Simulation summary

## an adlayer of atomic C on Sc/Si-terminated ScSi(010) (axes c < a < b), 1.16 nm² cell
RPBE//rev-vdW-DF2 results
remark: not checked against measurements; the surface itself rearranges
mean formation energy per adsorbate (12.0 per nm², against CH4(g) and H2(g)): 2.45 eV

## SiH* on Co/Si-terminated CoSi2(110), supercell area of 1.21 nm²
r2SCAN+rVV10//rev-vdW-DF2 results
remark: not checked against measurements; at best metastable in rev-vdW-DF2
mean formation energy per adsorbate (12.4 per nm², against SiH4(g) and H2(g)): -0.60 eV
mean formation energy per adsorbate (13.2 per nm², against SiH4(g) and H2(g)): -0.47 eV
mean formation energy per adsorbate (14.0 per nm², against SiH4(g) and H2(g)): -0.39 eV

## an adlayer of Al(CH3) on Al-terminated Al3Ta(110), 1.4 nm² cell
r2SCAN+rVV10//rev-vdW-DF2 results
remark: not checked against measurements; lies above a mixture of thinner and denser layers in rev-vdW-DF2
mean formation energy per adsorbate (2.9 per nm², against Al(s), CH4(g) and H2(g)): 0.36 eV
mean formation energy per adsorbate (4.3 per nm², against Al(s), CH4(g) and H2(g)): 0.26 eV

## adlayer of acac on Ni/Si-terminated NiSi(010) (axes b < a < c), 1.16 nm² cell, acac: acetylacetonate
rev-vdW-DF2 results
remark: not checked against measurements
mean formation energy per adsorbate (0.9 per nm², against CH4(g), H2O(g) and H2(g)): 2.53 eV
mean formation energy per adsorbate (1.7 per nm², against CH4(g), H2O(g) and H2(g)): 2.65 eV
mean formation energy per adsorbate (2.6 per nm², against CH4(g), H2O(g) and H2(g)): 3.28 eV
mean formation energy per adsorbate (3.5 per nm², against CH4(g), H2O(g) and H2(g)): 3.89 eV
mean formation energy per adsorbate (4.3 per nm², against CH4(g), H2O(g) and H2(g)): 4.28 eV

## SiH adlayer on Si-terminated NiSi2(111), supercell area of 1.15 nm²
RPBE//rev-vdW-DF2 results
remark: not checked against measurements; the surface itself rearranges; at best metastable in rev-vdW-DF2
mean formation energy per adsorbate (12.2 per nm², against SiH4(g) and H2(g)): 0.39 eV

## adlayer of atomic Si on Si-terminated C49-TiSi2(021) (axes a < c < b), supercell area of 1.36 nm²
rev-vdW-DF2 results
remark: not checked against measurements; lies above a mixture of thinner and denser layers in rev-vdW-DF2
mean formation energy per adsorbate (5.9 per nm², against SiH4(g) and H2(g)): -0.31 eV
mean formation energy per adsorbate (7.4 per nm², against SiH4(g) and H2(g)): -0.26 eV
mean formation energy per adsorbate (9.6 per nm², against SiH4(g) and H2(g)): -0.23 eV
mean formation energy per adsorbate (11.1 per nm², against SiH4(g) and H2(g)): -0.21 eV

## an adlayer of atomic P on Al/Co-terminated CoAl(110), 0.91 nm² cell
r2SCAN+rVV10//rev-vdW-DF2 results
remark: not checked against measurements; lies above a mixture of thinner and denser layers in rev-vdW-DF2; the slab's lower magnetic state isn't used
mean formation energy per adsorbate (14.3 per nm², against PH3(g) and H2(g)): -0.92 eV

## an adlayer of CH on Si-terminated HfSi(210) (axes b < c < a), 1.07 nm² cell
RPBE//rev-vdW-DF2 results
remark: not checked against measurements
mean formation energy per adsorbate (0.9 per nm², against CH4(g) and H2(g)): 1.46 eV
mean formation energy per adsorbate (3.7 per nm², against CH4(g) and H2(g)): 1.51 eV
mean formation energy per adsorbate (5.6 per nm², against CH4(g) and H2(g)): 1.64 eV
mean formation energy per adsorbate (7.5 per nm², against CH4(g) and H2(g)): 1.71 eV
mean formation energy per adsorbate (8.4 per nm², against CH4(g) and H2(g)): 1.81 eV
mean formation energy per adsorbate (9.4 per nm², against CH4(g) and H2(g)): 1.91 eV

## F adatom layer on the (321) face of molybdenum, supercell area of 1.11 nm²
r2SCAN+rVV10//rev-vdW-DF2 results
remark: the surface itself rearranges; may be far too high, as forms that rebuild the surface were set aside
mean formation energy per adsorbate (21.6 per nm², against F2(g)): -3.79 eV

## atomic Al overlayer on Ni2Al3(10-11), Al-terminated surface, supercell area of 1.21 nm²
RPBE//rev-vdW-DF2 results
remark: not checked against measurements; the program warned about an electronic state
mean formation energy per adsorbate (6.6 per nm², against Al(s)): -0.08 eV
mean formation energy per adsorbate (8.3 per nm², against Al(s)): -0.05 eV
mean formation energy per adsorbate (10.8 per nm², against Al(s)): -0.06 eV
mean formation energy per adsorbate (12.4 per nm², against Al(s)): -0.06 eV

## CH3CH(CH3)O* on N/Ti-terminated TiN(100), supercell area of 1.07 nm²
r2SCAN+rVV10//rev-vdW-DF2 results
remark: not checked against measurements; the surface itself rearranges; at best metastable in rev-vdW-DF2; a forced packing, past saturation
mean formation energy per adsorbate (8.4 per nm², against CH4(g), H2O(g) and H2(g)): 3.67 eV

## (CH3)3CN adlayer on Mo/Si-terminated t-MoSi2(110), supercell area of 1.61 nm²
RPBE//rev-vdW-DF2 results
remark: not checked against measurements; a forced packing, past saturation
mean formation energy per adsorbate (3.7 per nm², against CH4(g), NH3(g) and H2(g)): 4.59 eV

## atomic H adlayer on Mo/N-terminated β-Mo2N(001), supercell area of 1.08 nm²
r2SCAN+rVV10//rev-vdW-DF2 results
remark: not checked against measurements; at best metastable in rev-vdW-DF2
mean formation energy per adsorbate (16.7 per nm², against H2(g)): -0.24 eV
mean formation energy per adsorbate (20.4 per nm², against H2(g)): -0.17 eV
mean formation energy per adsorbate (22.2 per nm², against H2(g)): -0.12 eV
mean formation energy per adsorbate (23.1 per nm², against H2(g)): -0.09 eV

## CHC/Ru(10-15), supercell area of 1.35 nm²
RPBE//rev-vdW-DF2 results
remark: at best metastable in rev-vdW-DF2; a forced packing, past saturation
mean formation energy per adsorbate (11.8 per nm², against CH4(g) and H2(g)): 3.49 eV

## adlayer of Cp on Si-terminated TiSi(210) (axes b < c < a), supercell area of 0.97 nm²
rev-vdW-DF2 results
remark: not checked against measurements; the surface itself rearranges
mean formation energy per adsorbate (2.1 per nm², against CH4(g) and H2(g)): 4.64 eV
mean formation energy per adsorbate (3.1 per nm², against CH4(g) and H2(g)): 4.90 eV
mean formation energy per adsorbate (4.1 per nm², against CH4(g) and H2(g)): 5.15 eV

## an adlayer of atomic O on Si-terminated IrSi(011) (axes b < a < c), 1.57 nm² cell
r2SCAN+rVV10//rev-vdW-DF2 results
remark: not checked against measurements; the surface itself rearranges
mean formation energy per adsorbate (7.6 per nm², against O2(g)): -2.66 eV
mean formation energy per adsorbate (10.2 per nm², against O2(g)): -2.61 eV

## hafnium adlayer on HfN(100) with mixed Hf/N termination, supercell area of 1.03 nm²
rev-vdW-DF2 results
remark: not checked against measurements; lies above a mixture of thinner and denser layers in rev-vdW-DF2; the program warned about an electronic state
mean formation energy per adsorbate (10.7 per nm², against Hf(s)): 0.16 eV

## C2H5/W(110), supercell area of 1.14 nm²
rev-vdW-DF2 results
mean formation energy per adsorbate (8.8 per nm², against CH4(g) and H2(g)): 1.30 eV

## layer of adsorbed C5H5 on a Pt(111) slab, supercell area of 1.29 nm²
RPBE//rev-vdW-DF2 results
remark: not checked against measurements
mean formation energy per adsorbate (0.8 per nm², against CH4(g) and H2(g)): 5.93 eV
mean formation energy per adsorbate (1.6 per nm², against CH4(g) and H2(g)): 6.11 eV
mean formation energy per adsorbate (2.3 per nm², against CH4(g) and H2(g)): 6.20 eV
mean formation energy per adsorbate (3.1 per nm², against CH4(g) and H2(g)): 6.50 eV

## (CH3)3CN adlayer on Si-terminated Mo5Si3(110), supercell area of 1.01 nm²
r2SCAN+rVV10//rev-vdW-DF2 results
remark: not checked against measurements; the surface itself rearranges; a forced packing, past saturation
mean formation energy per adsorbate (5.0 per nm², against CH4(g), NH3(g) and H2(g)): 3.41 eV

## OH adlayer on the Ru/Si-terminated RuSi(110) surface (CsCl structure), supercell area of 0.97 nm²
optB88-vdW//rev-vdW-DF2 results
remark: not checked against measurements; the surface itself rearranges
mean formation energy per adsorbate (14.4 per nm², against H2O(g) and H2(g)): -0.45 eV

## CH* on Si/Ti-terminated Ti5Si3(0001), supercell area of 1.44 nm²
RPBE//rev-vdW-DF2 results
remark: not checked against measurements; its magnetic state may differ from rev-vdW-DF2's
mean formation energy per adsorbate (2.1 per nm², against CH4(g) and H2(g)): 0.76 eV

## an adlayer of atomic C on Si-terminated PtSi(011) (axes b < a < c), 1.58 nm² cell
optB88-vdW//rev-vdW-DF2 results
remark: not checked against measurements; the surface itself rearranges; lies above a mixture of thinner and denser layers in rev-vdW-DF2
mean formation energy per adsorbate (5.7 per nm², against CH4(g) and H2(g)): 3.19 eV
mean formation energy per adsorbate (6.3 per nm², against CH4(g) and H2(g)): 3.21 eV
mean formation energy per adsorbate (7.6 per nm², against CH4(g) and H2(g)): 3.25 eV

## (001) facet of θ-CuAl2, Al-terminated, with adsorbed N(CH3)2, supercell area of 1.46 nm²
optB88-vdW//rev-vdW-DF2 results
remark: not checked against measurements
mean formation energy per adsorbate (0.7 per nm², against CH4(g), NH3(g) and H2(g)): 0.76 eV
mean formation energy per adsorbate (1.4 per nm², against CH4(g), NH3(g) and H2(g)): 0.77 eV
mean formation energy per adsorbate (2.1 per nm², against CH4(g), NH3(g) and H2(g)): 0.77 eV
mean formation energy per adsorbate (2.7 per nm², against CH4(g), NH3(g) and H2(g)): 0.79 eV
mean formation energy per adsorbate (3.4 per nm², against CH4(g), NH3(g) and H2(g)): 0.80 eV
mean formation energy per adsorbate (4.1 per nm², against CH4(g), NH3(g) and H2(g)): 0.83 eV